Computed values

compound & space group & theory & result \\
\hline
tetragonal AuIn3Sb4 & I-42m & WC & mean density of states in a window of roughly ±0.2 eV centred on EF 0.520 states/eV per atom \\
rhombohedral Al2InScN4 & R-3m & SOGGA & electron band mass 0.47 mₑ \\
orthorhombic PbPt5 & Cmmm & WC & mean density of states in a window of roughly ±0.2 eV centred on EF 0.943 states/eV per atom \\
GaAl2N3 & P-3m1 & PET-OMat-S (machine-learned potential) & cell volume per atom 8.8 A^3/atom \\